Calculated properties

We ran PET-OMat-S (machine-learned potential) on a Sn-for-Mg substitution in Mg3Zr4 (P63/m) (1/12 substitution) and found that its ΔE_sub is -1.0 eV.